Computed values

Within HSE06 ΔSCF on r2SCAN geometries, a Pb-for-Hf substitution (PbHf) in baddeleyite-type hafnium(IV) oxide (charge -2, atom: Pb with 7 O at 2.25 to 2.55 Å, part of the defect) (remark: such values missed their lab check, which had only other elements; the frozen core may make Pb's shifts too large) is found to have a Pb 4f core-level binding energy shift relative to substitutional Pb on the Hf site in charge state 0 of -2.01 eV.